the reaction Ni(CH2CHCH2)2* → Ni(CH2CHCH2)(CH2CHCH)* + H* on Al/Ni-terminated NiAl(110) precovered with 2.1 CH2CHCH2 per nm², 0.94 nm² cell | harmonic transition-state theory on r²SCAN+rVV10//rev-vdW-DF2 (remark: the same calculation in rev-vdW-DF2 missed its lab check on clean surfaces' barriers; any barrier to entering the layer is left out; may be too fast, as any rise to the separated fragments isn't counted) | log₁₀ of the reaction probability per gas-surface collision at 300 °C, without blocking by the layer -2.2
amorphous Ga-Zn oxide (Ga:Zn = 2:1), O atom (bonded to 2 Ga and 1 Zn; 2.86 Å from the defect) at an O vacancy holding two H (charge +2; as one H on metal and a hydroxyl; the missing O was bonded to 2 Ga and 1 Zn; nearest metals Ga at 1.8 Å, Ga at 1.9 Å, Zn at 3.2 Å, Ga at 3.4 Å and Ga at 3.5 Å) | HSE06 on r²SCAN geometries (remark: such values missed their lab check; a learned potential made the glass) | C_Q(¹⁷O) 5.35 MHz
amorphous indium gallium zinc oxide with an atomic ratio of In:Ga:Zn = 3:1:1, O atom (bonded to 2 In, 1 Ga and 1 Zn; 3.04 Å from the defect) at an O vacancy holding one H (charge -1; as H on metal; the missing O was bonded to 2 In and 2 Zn; nearest metals Zn at 1.7 Å, Zn at 1.9 Å, In at 2.4 Å, Zn at 2.5 Å and Ga at 3.2 Å) | HSE06 on r²SCAN geometries (remark: such values missed their lab check; a learned potential made the glass; it may ionize in a larger cell; metals trap two of the electrons, and in HSE06 such forms are almost never as stable as charge +1; includes a lasting rearrangement of the glass) | C_Q(¹⁷O) 2.07 MHz
silicon dangling bond back-bonded to three N atoms with an O atom added, near the interface of Si3N4 on the polar faces of GaN, 1.0 Å from the N-face GaN (000-1) interface (interface 2) into the amorphous Si3N4 | TASK (remark: one site in one model; shallow levels aren't counted; a lower structure may be missing; the passivant also bonds to other atoms; its rebonding leaves an atom further out short of a bond) | stable charge state q at E_F = E_V (GaN) 1 e | most stable defect charge when the Fermi energy is at the bottom of the GaN conduction band -1 e
Si0.5Ge0.5 (100) (2×1) dimer-reconstructed surface, one H per dimer atom, partly Cl-substituted (6.5 Cl/nm² in place of H), recoil ejection of GeCl from the surface, T = 0 K, supercell area 1.22 nm², one trajectory following a 7.902 eV outward normal recoil of the whole GeCl species, with its Ge atom 2.09 Å deeper than the topmost atom and 3 Ge–Si bonds to the surface | r²SCAN molecular dynamics | net restoring force F acting on the recoiling GeCl at 163.43 fs 0.78 eV/Å | net restoring force F acting on the recoiling GeCl at 211.13 fs 0.49 eV/Å
monoclinic HfO2 (space group #14), complex of a substitutional Lu impurity at the Hf site and a substitutional In impurity at the Hf site, μ_tot(q = -1) = 1 μB, μ_tot(q = -2) = 0 μB, q = -2 in a metastable atomic configuration | HISS (remark: one charge is never the lowest (negative U); the pair isn't bound at some charges; the host also self-traps holes; such values missed their lab check) | E_em^vert (h⁺ capture, initial q = -2) 0.23 eV | E_abs for hole photoemission to the valence band from q = -1 (vertical) 2.97 eV
adsorbate-free Al (111) facet, surface Al atom (bonded to 9 Al, and to Si of the adsorbate; 0.2 Å above the adsorbate-free surface's top heavy atom) beside reacted Si2Cl6 (split into Cl5Si2 (on Al) and Cl (on Al)), at a coverage of 0.91/nm² | r²SCAN on r²SCAN+rVV10 geometries (remark: other products may be lower) | Bader effective charge of aluminum in the ground state 0.53 e | Bader atomic charge q(Al) in the core-hole final state, hole charge counted -1.02 e
amorphous InGaZnO4 with 6.9 OH per nm², band of the bend of OH bonded to Ga and In (one mode per cell) at the reacting site before the step O-H* + ZnEt2 → O-ZnEt* + C2H6, 1.2 nm² cell | r²SCAN+rVV10 (remark: not checked against measurements; one small patch, and a learned potential made the glass) | surface-normal component of the infrared intensity per cell 7.8 km/mol
α-cristobalite SiO2(101) slab with 4.9 single Si–OH groups per square nanometer of surface, reaction O-SiCl3* + H2 → O-SiHCl2* + HCl (co-reactant's ligand exchange; following O-H* + SiCl4 → O-SiCl3* + HCl; the grafted Si is bonded to one O of the surface), 1.63 nm² surface cell | HSE06-D3(BJ)//r²SCAN+rVV10 with a CCSD(T) cluster correction (remark: r2SCAN+rVV10 missed its lab check on barriers) | activation energy from the adsorbed state 2.47 eV | E_TS relative to the separated reactants 2.40 eV | E_a,rev (from adsorbed products) 1.77 eV | effective barrier with desorption included (largest climb from any state to a later one along the reaction path) 2.47 eV
TiC (space group #225), vacancy-mediated Be diffusion, Ti-site substitutional–vacancy pair, vacancy also on the Ti site | optB86b-vdW on r²SCAN geometries (remark: not checked against measurements; a lower path may be missing; may be too low, as another hop didn't converge; activation energies built on it missed their lab check) | activation energy for migration in three dimensions 4.70 eV | energy of the highest solute–vacancy exchange transition state above the lowest-energy solute–vacancy pair 2.92 eV
amorphous Si40O70 (SiOₓ, x = 1.75), reaction Si-Si + HBr → Si-Br + H-Si of one molecule with one Si-Si bond, at a 2.38 Å bond chosen as representative, where the Si under attack is bound to 3 O and 1 Si and the departing Si to 3 O and 1 Si, the latter's back bonds at 107°, 108° and 118° to the bond | rev-vdW-DF2 on r²SCAN+rVV10 geometries (remark: the same calculation in r2SCAN+rVV10 missed its lab check on reaction energies; the glass is a bond-switching model) | E(product) − E(empty glass) − E(free molecule) 0.73 eV
interstitially incorporated Rh in amorphous La2O3, net charge 0, mean of the cells | r²SCAN (remark: a learned potential made the glass) | Q_Bader(Rh) at the saddle point of the migration path 0.01 e | total magnetisation at the diffusion saddle point 1 μ_B | NN distance of Rh (migration transition state, TS) 2.06 angstrom | distortion energy of the amorphous matrix at the saddle point for migration 0.67 eV
alpha-GaN, complex of a substitutional Li impurity at the Ga site and a substitutional B impurity at the Ga site, μ_tot(q = +1) = 1 μB, μ_tot(q = 0) = 0 μB, q = +1 in a metastable atomic configuration | HSE06 + one-dimensional multiphonon theory (remark: the same atoms are lower as another defect; from an extrapolated curve; such values missed their lab check badly, and real capture can be far faster) | hole capture cross-section σ_p at room temperature via direct multiphonon emission, defect charge q = 0 before capture 7.3e-16 cm² | hole capture cross-section σ_p at 150 K via direct multiphonon emission, defect charge q = 0 before capture 9.8e-16 cm² | hole capture cross-section σ_p at 450 K via direct multiphonon emission, defect charge q = 0 before capture 6.3e-16 cm² | direct multiphonon rate coefficient for hole capture at room temperature into the defect with initial charge q = 0 7.4e-09 cm³/s | activation energy of the hole capture cross section near 300 K for charge state 0 -0.01 eV
amorphous indium gallium zinc oxide with an atomic ratio of In:Ga:Zn = 3:2:1, Zn atom (bonded to 5 O; 3.97 Å from the defect) at interstitial H (charge +1; as a hydroxyl; nearest metals Ga at 2.4 Å, Zn at 2.7 Å, In at 2.7 Å, Ga at 2.8 Å and In at 3.2 Å) | LAK on r²SCAN geometries (remark: such values missed their lab check; a learned potential made the glass) | ⁶⁷Zn quadrupolar coupling constant C_Q -14.6 MHz
Br-terminated Si(100)-(2×1) (one Br per dimer atom), etch step (*Si)2SiBr2 + H2O(g) → (*Si)SiBr2(OH) + *SiH (H2O breaking the Si-Si back bond; once the site has reacted with 1 Br2), 1.18 nm² supercell | r²SCAN+rVV10 (remark: includes the strain of a crowded layer; one ligand starts as a bridge to another atom; other bonds change too) | dipole change Δμ per cell along the outward surface normal (adsorbed-product state minus starting surface) 0.02 e Å
O on N's site with added H near the interface of Al2O3 on GaN(0001), at a depth of 4.1 Å in GaN, measured from interface 1 between its Ga face (0001) and Al2O3 | r²SCAN (remark: one site in one model; the passivant doesn't stay bonded at the defect; its depth differs with its charge; the same calculation in HSE06 missed its lab check) | E_t − E_v (+2/0), GaN 1.90 eV
c-BN, N-on-B antisite defect, charge +1, spin 1/2, about C3v symmetry, nucleus: B with 4 N at 1.55 to 1.57 Å, 2.8 Å from the atom with the most spin, mean of 3 alike | DD-PBE0 on HSE06 geometries | isotropic ¹¹B hyperfine coupling constant 0.15 MHz | dipolar hyperfine coupling T of ¹¹B (A∥ = a_iso + 2T) 0.81 MHz | boron-11 quadrupole coupling constant (QCC) -0.09 MHz | N↑ − N↓ in the atom's Voronoi cell 0.000 electrons
O vacancy near the a-Al2O3/ZnO(11-20) interface, depth 5.5 Å in ZnO from interface 1, 4 Zn nearest neighbours | r²SCAN (remark: one site in one model; the same calculation in HSE06 missed its lab check) | E_t − E_v (+2/0), ZnO 0.66 eV
In2O3 (Ia-3) at a substitutional B doping level of 1.9×10²¹/cm³ (6.25% of In positions), uncharged dopants in a regular array, each next to 6 oxygen atoms, r2SCAN lattice as before doping, point symmetry 1 at the dopant, SOC ignored | HSE06 on r²SCAN geometries (remark: this method missed its lab check; another form is close in energy, and other methods may prefer it; other states lie between the host-like edges) | computed dopant-induced band-gap change ΔE_g between host-derived band edges 0.031 eV
all-amorphous HfO2-on-InGaZnO4 stack, O atom (bonded to 3 Hf at 2.00 to 2.21 Å; 1.8 Å from the defect's centre; 1.8 Å into the amorphous HfO2 from the interface) at an O vacancy (charge +2; 1.8 Å into the amorphous HfO2 from the interface) in a stack | PBEsol ΔSCF on HSE06 geometries (remark: atoms' shifts narrowly missed their lab check; one small model of the interface) | O 1s binding energy shift with respect to the same atom without the defect 0.89 eV | initial-state term of ΔE_B(O 1s) relative to the same atom in the defect-free model 0.90 eV | contribution of final-state screening to the oxygen 1s XPS shift compared with the same atom without the defect -0.01 eV
gaseous FeCpEt(CO)2, name: dicarbonyl(cyclopentadienyl)(ethyl)iron | ωB97M-V without VV10//ωB97X-D3(BJ) (remark: not checked against measurements) | average static electronic dipole polarizability 19.5 Å^3
initially clean W(110) with 7.1 F atoms added per nm², recoil ejection of WF from the surface, collective kick of the WF unit (shared ligands in) along the surface normal, outward, 10 W–W, 1 W–F and 1 F–W bonds to the surface, W at −1.55 Å relative to the highest atom, 0.85 nm² cell, 0 K, one 11.99 eV trajectory | r²SCAN molecular dynamics | vertical displacement of WF at 16.02 fs 0.530 angstrom | vertical displacement of WF at 33.33 fs 1.05 angstrom | vertical displacement of WF at 51.21 fs 1.52 angstrom | vertical displacement of WF at 74.23 fs 2.04 angstrom | vertical displacement of WF at 100.27 fs 2.53 angstrom | vertical displacement of WF at 134.67 fs 3.03 angstrom
vacancy-compensated Nd-doped ZrO2 (monoclinic, P21/c) with 6.25% Nd on cation sites and 1.56% vacancies on O sites, in-plane lattice fixed to the polar phase's (001) plane at 0% biaxial strain, most stable orientation of this phase, one Zr30Nd2O63 special quasirandom structure | r²SCAN+rVV10 | effective coordination number (ECN) of Nd 6.3 | average length of bonds to Nd 2.322 angstrom | effective coordination number (ECN) of Zr 6.6 | average length of bonds to Zr 2.140 angstrom | effective coordination number (ECN) of O 3.4 | average length of bonds to O 2.146 angstrom
gaseous TaO2H, name: hydridodioxotantalum | G0W0@ωB97X-D3(BJ)//ωB97X-D3(BJ) (remark: not checked against measurements) | E_B of occupied level 7 (numbered from the HOMO, degenerate levels grouped) 13.3 eV | E_B of occupied level 8 (numbered from the HOMO, degenerate levels grouped) 27.3 eV